| crystal | space group | functional | ΔH_mix relative to AgC4N3 (Ima2) and CuC4N3 (Ima2) [meV per atom] |
|---|---|---|---|
| CuAgC8N6 | Cm | rev-vdW-DF2 | 0.019 |